TiNb3O6 (R-3), (21-34) surface, ending in TiO2 (out of TiNb3O6) over NbO2 (out of TiNb3O6), TiNb2O4 (out of TiNb3O6), Nb3O4 (out of TiNb3O6) and TiNb3O6, from the bulk band edges | HSE06 | ionisation energy 4.4 eV
HP-Bi2O3, (10-10) surface plane, O termination above O, from the bulk band edges | r2SCAN | ionisation energy 5.6 eV
orthorhombic HgCdS2 (mercury cadmium sulfide) (Pmn21), (100) surface plane, HgCdS2 termination above HgCdS2, from the bulk band edges | HSE06 | ionisation energy 6.1 eV
orthorhombic La5Si3N9 (Cmce), (110) surface plane, a half layer of La4N4 termination above La, from the bulk band edges | r2SCAN | ionisation energy 3.0 eV
rhombohedral Ca4PtO6 (calcium platinum oxide) (R-3c), (11-20) surface plane, Ca2O2 termination above Ca, from the bulk band edges | HSE06 | ionisation energy 4.8 eV
triclinic La6RhGe2S14 (P1), (010) surface plane, S termination above S and La, from the bulk band edges | HSE06 | ionisation energy 5.2 eV
monoclinic Ag2In2SeS3 (C2), (20-1) surface plane, Ag termination above S, from the bulk band edges | r²SCAN+rVV10 | ionisation energy 5.8 eV
smirnite (Bi2O2(TeO3)), (120) surface plane, Te termination above BiO, from the bulk band edges | r²SCAN+rVV10 | ionisation energy 5.3 eV